InSnSb (space group P3m1), (011̄2)-oriented surface by RPBE (remark: perhaps lowered by a distortion) -> surface energy σ 0.2 J m⁻²
Cd₂Ge₂AsP₃ (space group C2), (311̄)-oriented surface by r2SCAN -> surface energy σ 0.8 J m⁻²
YCo₃B₂ (space group P6/mmm), (101̄1)-oriented surface, spin-unpolarized by RPBE -> surface energy σ 1.9 J m⁻²
Ga₄Bi₃As (space group P4̄3m), (110)-oriented surface by r2SCAN+rVV10 -> surface energy σ 0.5 J m⁻²
Cu₂GeTe₂S (space group Imm2), (010)-oriented surface by r2SCAN -> surface energy σ 0.3 J m⁻²
Sr₃N₂ (strontium nitride) (space group Ia3̄), (211)-oriented surface by r2SCAN (remark: may be polar) -> surface energy σ 0.7 J m⁻²
yttrium zirconate pyrochlore, (110)-oriented surface by r2SCAN -> surface energy σ 1.3 J m⁻²
Ba₂DySbO₆ (space group Fm3̄m), (100)-oriented surface by r2SCAN -> surface energy σ 1.2 J m⁻²
Th2Ge (space group I4/mcm), (321) surface by r2SCAN+rVV10 -> surface energy σ 1.6 J m⁻²
SrIrAl4Si2 (space group P4/mmm), (103) surface by r2SCAN -> surface energy σ 1.1 J m⁻²
Sc₁₇HfB₃₆ (space group R3̄m), (101̄4)-oriented surface by r2SCAN -> surface energy σ 3.1 J m⁻²
Y₂FeCrO₆ (space group P2₁/c), (001)-oriented surface by r2SCAN -> surface energy σ 1.5 J m⁻²
CaY₂Ge₄O₁₂ (space group P4/nbm), (110)-oriented surface by r2SCAN -> surface energy σ 1.2 J m⁻²
ScHf (space group P-6m2), (10-13) surface by PBEsol -> surface energy σ 1.7 J m⁻²
Ag₂HgSiTeS₃ (space group Cm), (010)-oriented surface by r2SCAN+rVV10 -> surface energy σ 0.5 J m⁻²
RbPt₄Ge₄ (space group I4/m), (310)-oriented surface by r2SCAN -> surface energy σ 0.8 J m⁻²
LaTe₃ (lanthanum tritelluride) (space group Cmcm), (010)-oriented surface by optB86b-vdW -> surface energy σ 0.2 J m⁻²
Zn₂InSbO₆ (space group R3), (112̄0)-oriented surface by r2SCAN -> surface energy σ 1.5 J m⁻²
NiGaSn (space group F4̄3m), (100)-oriented surface, spin-unpolarized by r2SCAN -> surface energy σ 1.3 J m⁻²
P₄S₅ (tetraphosphorus pentasulfide) (space group P2₁/m), (101̄)-oriented surface by r2SCAN+rVV10 -> surface energy σ 0.2 J m⁻²
ZrRh₂Si₂ (space group I4/mmm), (116)-oriented surface by r2SCAN -> surface energy σ 2.0 J m⁻²
CaRh₂P₂ (space group I4/mmm), (001)-oriented surface by r2SCAN -> surface energy σ 1.0 J m⁻²
Ba₃SrRu₂O₉ (space group C2/c), (001)-oriented surface by r2SCAN (remark: may be polar) -> surface energy σ 1.1 J m⁻²
InF3 (space group Cmcm), (110) surface by r2SCAN -> surface energy σ 0.4 J m⁻²
Li₃AgZn (space group P2₁/m), (301)-oriented surface by r2SCAN -> surface energy σ 0.7 J m⁻²
Ce₃GeO₈ (space group I4̄2m), (100)-oriented surface by r2SCAN -> surface energy σ 1.1 J m⁻²
Hf₂Se₃ (space group Cc), (110)-oriented surface by r2SCAN -> surface energy σ 0.7 J m⁻²
Bi₇Ge₈TaTe₂₀ (space group Cm), (112̄)-oriented surface by r2SCAN+rVV10 -> surface energy σ 0.4 J m⁻²
LaSnBi (space group Cmcm), (131)-oriented surface by r2SCAN+rVV10 -> surface energy σ 0.9 J m⁻²
fluorite-type strontium chloride, (111)-oriented surface by r2SCAN+rVV10 -> surface energy σ 0.3 J m⁻²
MgAl₂GeN₄ (space group I4̄2m), (102)-oriented surface by r2SCAN -> surface energy σ 2.3 J m⁻²
La₁₂Ga₂₀O₄₇Te (space group P1), (011̄)-oriented surface by r2SCAN -> surface energy σ 1.0 J m⁻²